Computed values

| formula | system | method | remark | quadrupole coupling C_Q of ⁷¹Ga [MHz] |
|---|---|---|---|---|
| low-density a-InGaZnO4 (ρ = 5.53 g/cm³) | Ga atom (bonded to 4 O at 1.82 to 1.88 Å) (the higher in coupling of 2 such), pristine structure from quench run 1 | r2SCAN with semicore states | such values missed their lab check; a learned potential made the glass | 18.2 |